| crystal | case | theory | remark | average ICOHP of the H-N bonds for added H coordinated to 1 N [eV] | average H–N ICOBI of added H atoms coordinated to 1 N |
|---|---|---|---|---|---|
| initially bare β-Si₃N₄(10-10) surface at an adsorbed H coverage of 1.5 nm⁻² | 1.32 nm² supercell | r²SCAN+rVV10 | from a provisional projection | -8.61 | 0.81 |
| a-Si₂N₂O bearing 1.7 NH₂, 3.4 OH and 3.4 NH nm⁻², after adsorption of 3.4 HCl nm⁻² | 1.18 nm² supercell | r²SCAN+rVV10 | a rebuilt layer, which a real surface needn't reach; from a provisional projection; one patch of a glass that a learned potential made; the starting surface has a lower form | -8.37 | 0.77 |
| AlN(0001) with 2.0 × 10¹⁴ HF/cm² adsorbed on an initial termination of 75% Al–NH₂ and 25% Al–NH₃ | 1.00 nm² supercell | r²SCAN+rVV10 | from a provisional projection; the polar slab has an unscreened field | -8.86 | 0.87 |